Calculated properties

[LDA on r²SCAN+rVV10 geometries] free-standing ZrO2 slab (parent phase: polar orthorhombic Pca21, orientation: (100), cation layers: 6), 2 Sm_Zr (top cation layer) + 1 V_O per 1×2 cell, cell area 51 Å², clean slab, polar axis ∥ [001] (remark: the same calculation in r2SCAN+rVV10 missed its lab check; the doped film is only metastable; the doped film is only metastable with the dopants in the middle; includes a rearrangement of a face with the dopants in the middle): E_seg (vs. film center, < 0 favorable) = -0.721 eV per Sm